Calculated properties

crystal & space group & case & theory & remark & substitutional energy [eV] \\
\hline
eta-MgZn2 & - & lead on the magnesium site (Pb(Mg)), 1 in 12 & PBEsol & - & 1.08 \\
ZnAl2O4 spinel & Fd-3m & Sn substituting for Al, 1 in 8 & PBEsol & - & 6.29 \\
cesium hexachlororhenate (Cs2ReCl6) & Fm-3m & selenium on the chlorine site (Se(Cl)), 1 in 24 & LDA & doubtful: it includes the strain energy of another functional's geometry & 2.09 \\
Li2CdZnP2 & R3m & palladium on the zinc site (Pd(Zn)), under +2% of biaxial strain in the (0001) plane ({111} on the underlying cubic axes), 1 in 4 & LDA & doubtful & 0.46 \\